Computed values

Compound, Case, Theory, Dipole moment with the atoms 1 Å apart [D], Dipole moment with the atoms 1.1 Å apart [D], Dipole moment with the atoms 1.2 Å apart [D], Dipole moment with the atoms 1.3 Å apart [D], Dipole moment with the atoms 1.4 Å apart [D], Dipole moment with the atoms 1.5 Å apart [D]
gold–thallium neutral-atom pair in isolation, "for the lowest state found, signed by the polarity of the thallium end", scalar-relativistic r²SCAN, 0.23, -0.14, 0.50, 0.52, 0.66, 0.70